DFT results

Cu4GaMgZn2 (space group P4/mmm, tetragonal) by GGA-PBEsol => density of states N(E) averaged over approximately EF ± 0.2 eV 0.220 states/eV per atom
Cd3Pt4Li (space group I4/mmm) by optB86b-vdW (remark: doubtful: it includes the strain energy of another functional's geometry) => ΔHf -0.36 eV atom⁻¹